Computed values

Calculations on an interstitial H atom in CsNO2 (space group No. 152) with r²SCAN with HSE06 band edges yield a (+/0) thermodynamic transition level above the valence band edge of 2.10 eV, a (+/0) thermodynamic transition level below the conduction band edge of 2.19 eV, a (0/-) thermodynamic transition level above the valence band edge of 3.68 eV and a (0/-) thermodynamic transition level below the conduction band edge of 0.62 eV. Calculations on V vacancy in GaVO4 (space group Cmcm) (in the growth that favours it most) with r²SCAN with HSE06 band edges (remark: further charges may be stable) yield a formation energy for E_F in the middle of the band gap of 6.11 eV. Calculations on interstitial Cl in HfSiO4 (space group I41/amd) with HSE06 yield a (+/-) thermodynamic transition level above the valence band edge of 2.65 eV and a (+/-) thermodynamic transition level below the conduction band edge of 4.58 eV. Calculations on Sr2Si5N8(100) surface (space group No. 31) (terminated by half a plane of Si2N4, with Sr2Si3N4 beneath) with r2SCAN yield a surface energy of 1.93 J m⁻².